Be-Sn co-doped wurtzite AlN with 12.5% Be and 12.5% Sn on the cation sites, unstressed single-domain crystal, disorder represented by a single Al$_{36}$Be$_6$Sn$_6$N$_{48}$ quasirandom cell by DFT-HSE06 (remark: not checked against measurements) → e33 1.55 C/m2, e31 -0.59 C/m2, e15 -0.30 C/m2, e$_{31}$,eff of a substrate-clamped thin film -1.08 C/m2
polar Pca2₁ HfO$_2$ containing Mg on 3.12% of cation sites together with compensating O-site vacancies on 1.56% of O sites, ε$_{biax}$ = -3%, (111) film, one Hf$_{31}$MgO$_{63}$ SQS, monodomain, axes: 1 long, 3 along P (P = 0 in fluorite) by r²SCAN+rVV10 (remark: not checked against measurements) → e33 -1.93 C/m2, e31 -0.99 C/m2, e32 -1.58 C/m2, e15 -0.12 C/m2, e24 0.70 C/m2
wurtzite ZnO alloyed with Mg at 25% of cation sites, with Mg filling contiguous (0001) planes in turn, Zn$_{36}$Mg$_{12}$O$_{48}$ supercell, zero stress, monodomain by DFT-HSE06 (remark: not checked against measurements) → e33 1.29 C/m2, e31 -0.56 C/m2, e15 -0.43 C/m2, e$_{31}$,eff of a substrate-clamped thin film -1.20 C/m2
polar Pca2₁ phase of HfO$_2$ with 12.5 cat.% Sc and 12.5 cat.% Nb, fully relaxed, one Hf$_{24}$Sc$_4$Nb$_4$O$_{64}$ special quasirandom structure (SQS), single-domain, x_1 along the long axis and x_3 along P, with P referenced to fluorite by DFT-HSE06 (remark: not checked against measurements) → e33 -1.43 C/m2, e31 -2.64 C/m2, e32 -1.75 C/m2, e15 -0.49 C/m2, e24 0.58 C/m2
polar orthorhombic (Pca21) ZrO$_2$ with Y on 12.5% of the cation sites and compensating vacancies on 3.12% of the O sites, with the dopants filling adjacent cation planes in turn, normal to the polar phase's b axis, zero external stress, Zr$_{28}$Y$_4$O$_{62}$ periodic cell, one domain, index 1 for the long axis and 3 for the polar axis, pointing along P relative to fluorite by DFT-PBEsol (remark: not checked against measurements; the polar phase is strongly distorted; functionals disagree widely) → e33 -0.38 C/m2
wz-GaN with a cation-site B concentration of 8.33%, (0001) growth plane, -3% biaxial strain, one quasi-random Ga$_{44}$B$_4$N$_{48}$ simulation cell, free of domain walls by DFT-r2SCAN (remark: not checked against measurements; functionals disagree widely) → e33 -0.08 C/m2
Ca-Ti co-doped wurtzite AlN with 16.7% Ca and 16.7% Ti on the cation sites, unstressed single-domain crystal, disorder represented by a single Al$_{32}$Ca$_8$Ti$_8$N$_{48}$ quasirandom cell by r²SCAN+rVV10 (remark: not checked against measurements) → e33 1.49 C/m2, e31 -0.59 C/m2, e15 -0.29 C/m2, e$_{31}$,eff of a substrate-clamped thin film -1.29 C/m2
polar orthorhombic (Pca21) HfO2 with Al on 6.25% of the cation sites and compensating vacancies on 1.56% of the O sites, (111) film at +1% biaxial strain, one quasi-random Hf30Al2O63 cell, single domain, axis 1 the long one and 3 along the polarization as counted from fluorite by DFT (LDA) (remark: not checked against measurements) → e33 -1.44 C/m2, e31 -1.75 C/m2, e32 -1.53 C/m2, e15 -0.34 C/m2, e24 0.84 C/m2
orthorhombic Pca2₁ ZrO$_2$, monodomain (111) film at a biaxial strain of +1%, Voigt axes set with 1 on the long axis and 3 on the polarization vector counted from the fluorite structure by DFT (LDA) (remark: not checked against measurements) → e33 -1.64 C/m2, e31 -1.43 C/m2, e32 -1.73 C/m2, e15 -0.23 C/m2, e24 0.79 C/m2
polar orthorhombic Hf$_{0.5}$Zr$_{0.5}$O$_2$ (space group 29) with a cation-site C fraction of 6.25%, fully relaxed, one Hf$_{15}$Zr$_{15}$C$_2$O$_{64}$ special quasirandom structure (SQS), single-domain, x_1 along the long axis and x_3 along P, with P referenced to fluorite by DFT-r2SCAN (remark: not checked against measurements) → e33 -0.69 C/m2, e31 -1.53 C/m2, e32 -1.21 C/m2, e15 -0.26 C/m2, e24 0.49 C/m2
polar Pca2₁ Hf$_{0.5}$Zr$_{0.5}$O$_2$ containing Sr on 9.38% of cation sites together with compensating O-site vacancies on 4.69% of O sites, fully relaxed, one Zr$_{15}$Hf$_{14}$Sr$_3$O$_{61}$ special quasirandom structure (SQS), single-domain, x_1 along the long axis and x_3 along P, with P referenced to fluorite by DFT (LDA) (remark: not checked against measurements) → e33 -1.21 C/m2, e31 0.38 C/m2, e32 -0.93 C/m2, e15 0.39 C/m2, e24 0.75 C/m2
polar Pca2₁ Hf$_{0.5}$Zr$_{0.5}$O$_2$ containing Cr on 18.8% of cation sites together with compensating O-site vacancies on 4.69% of O sites, fully relaxed, one Hf$_{13}$Zr$_{13}$Cr$_6$O$_{61}$ special quasirandom structure (SQS), single-domain, x_1 along the long axis and x_3 along P, with P referenced to fluorite by DFT-r2SCAN (remark: not checked against measurements) → e33 -1.88 C/m2, e31 -1.23 C/m2, e32 -0.99 C/m2, e15 -0.32 C/m2, e24 0.42 C/m2
Mg-Ti co-doped wurtzite Al$_{0.67}$Sc$_{0.33}$N with 2.08% Mg and 2.08% Ti on the cation sites, unstressed single-domain crystal, disorder represented by a single Al$_{30}$Sc$_{16}$TiMgN$_{48}$ quasirandom cell by DFT-r2SCAN (remark: not checked against measurements) → e33 2.52 C/m2, e31 -0.69 C/m2, e15 -0.22 C/m2, e$_{31}$,eff of a substrate-clamped thin film -2.32 C/m2
polar orthorhombic (Pca21) Hf0.5Zr0.5O2 with Mn on 3.12% of the cation sites and compensating vacancies on 1.56% of the O sites, stress-free, one quasi-random Zr16Hf15MnO63 cell, single domain, axis 1 the long one and 3 along the polarization as counted from fluorite by DFT-PBEsol (remark: not checked against measurements) → e33 -1.30 C/m2, e31 -1.41 C/m2, e32 -1.54 C/m2, e15 -0.21 C/m2, e24 0.70 C/m2
polar orthorhombic HfO$_2$ (space group 29) with a cation-site Ti fraction of 25%, fully relaxed, one Hf$_{24}$Ti$_8$O$_{64}$ special quasirandom structure (SQS), single-domain, x_1 along the long axis and x_3 along P, with P referenced to fluorite by DFT-PBEsol (remark: not checked against measurements) → e33 -1.86 C/m2, e31 -3.78 C/m2, e32 -2.43 C/m2, e15 -0.82 C/m2, e24 0.86 C/m2
polar orthorhombic (Pca21) Hf0.5Zr0.5O2 with Gd on 6.25% of the cation sites and Ta on 6.25% of the cation sites, stress-free, one quasi-random Hf14Zr14Gd2Ta2O64 cell, single domain, axis 1 the long one and 3 along the polarization as counted from fluorite by DFT-HSE06 (remark: not checked against measurements) → e33 -1.41 C/m2, e31 -2.09 C/m2, e32 -1.60 C/m2, e15 -0.33 C/m2, e24 0.61 C/m2
polar Pca2₁ ZrO$_2$ containing Y on 6.25% of cation sites together with compensating O-site vacancies on 1.56% of O sites, ε$_{biax}$ = -2%, (001) film, one Zr$_{30}$Y$_2$O$_{63}$ SQS, monodomain, axes: 1 long, 3 along P (P = 0 in fluorite) by DFT (LDA) (remark: not checked against measurements; functionals disagree widely) → e33 -1.14 C/m2
Al$_{0.75}$Sc$_{0.25}$N (wurtzite), O content 6.25% of anion sites, compensating cation vacancies 2.08% of cation sites, (0001) growth plane, +3% biaxial strain, one quasi-random Al$_{35}$Sc$_{12}$N$_{45}$O$_3$ simulation cell, free of domain walls by DFT-r2SCAN (remark: not checked against measurements) → e33 2.78 C/m2, e31 -0.49 C/m2, e15 -0.07 C/m2, e$_{31}$,eff of a substrate-clamped thin film -2.22 C/m2
Ca-Zr co-doped wurtzite Al$_{0.75}$Sc$_{0.25}$N with 8.33% Ca and 8.33% Zr on the cation sites, unstressed single-domain crystal, disorder represented by a single Al$_{28}$Sc$_{12}$Zr$_4$Ca$_4$N$_{48}$ quasirandom cell by DFT-PBEsol (remark: not checked against measurements) → e33 2.88 C/m2, e31 -0.78 C/m2, e15 -0.27 C/m2, e$_{31}$,eff of a substrate-clamped thin film -3.03 C/m2
wurtzite-type AlN substituted with beryllium on 18.8% of the cation sites and compensating nitrogen vacancies on 6.25% of the nitrogen sites, unstressed single-domain crystal, disorder represented by a single Al$_{39}$Be$_9$N$_{45}$ quasirandom cell by DFT (LDA) (remark: not checked against measurements) → e33 1.52 C/m2, e31 -0.56 C/m2, e15 -0.29 C/m2, e$_{31}$,eff of a substrate-clamped thin film -1.08 C/m2
polar Pca2₁ ZrO$_2$ containing Lu on 12.5% of cation sites together with compensating O-site vacancies on 3.12% of O sites, fully relaxed, one Zr$_{28}$Lu$_4$O$_{62}$ special quasirandom structure (SQS), single-domain, x_1 along the long axis and x_3 along P, with P referenced to fluorite by r²SCAN+rVV10 (remark: not checked against measurements; functionals disagree widely) → e33 -0.43 C/m2
wz-ZnO with a cation-site Be concentration of 25%, (0001) growth plane, -1% biaxial strain, one quasi-random Zn$_{36}$Be$_{12}$O$_{48}$ simulation cell, free of domain walls by DFT (LDA) (remark: not checked against measurements) → e33 1.00 C/m2, e31 -0.70 C/m2, e15 -0.51 C/m2, e$_{31}$,eff of a substrate-clamped thin film -1.14 C/m2
polar Pca2₁ phase of HfO$_2$ with 6.25 cat.% Lu and 6.25 cat.% Ta, fully relaxed, one Hf$_{28}$Lu$_2$Ta$_2$O$_{64}$ special quasirandom structure (SQS), single-domain, x_1 along the long axis and x_3 along P, with P referenced to fluorite by DFT-HSE06 (remark: not checked against measurements) → e33 -1.29 C/m2, e31 -1.95 C/m2, e32 -1.41 C/m2, e15 -0.31 C/m2, e24 0.56 C/m2
wurtzite AlN with Ca on 8.33% of the cation sites and Ti on 8.33% of the cation sites, stress-free, one quasi-random Al40Ca4Ti4N48 cell, single domain by r²SCAN+rVV10 (remark: not checked against measurements) → e33 1.67 C/m2, e31 -0.55 C/m2, e15 -0.32 C/m2, e$_{31}$,eff of a substrate-clamped thin film -1.21 C/m2